Calculated properties

Formula, Case, Theory, Remark, Result
"hydroxylated monoclinic ZrO2(-111), with 4.5 bridging OH per nm²", "N atom (bonded to H, C and Si; accepting an H bond from O) of intact adsorbed SiH2(NHtBu)2, coverage 0.75 per nm²", HSE06 ΔSCF on r2SCAN+rVV10 geometries, not checked against measurements; a bond of the surface opens, "core-level N 1s binding-energy shift (relative to N bonded to H, C and Si in gaseous SiH2(NHtBu)2) -0.72 eV"
α-cristobalite SiO2(101) with 4.9 single silanols per nm², "N atom (in C4H12NO3Si; bonded to 2 C and Si; accepting an H bond from O) of the adsorbed product of the step O-SiMe2(NMe2)* + O3 → O-SiMe(NMe2)(OOOMe)* (earlier: SiMe2(NMe2)2 binds at O-H and loses NMe2 as HNMe2), coverage 0.61 per nm²", r2SCAN ΔSCF on r2SCAN+rVV10 geometries, not checked against measurements; the product may have lower forms, core-level N 1s binding-energy shift (relative to N bonded to 2 C and Si in gaseous SiMe2(NMe2)2) 0.85 eV; initial-state part of the N 1s shift (relative to N bonded to 2 C and Si in gaseous SiMe2(NMe2)2) 1.55 eV; final-state (screening) part of the N 1s shift (relative to N bonded to 2 C and Si in gaseous SiMe2(NMe2)2) -0.70 eV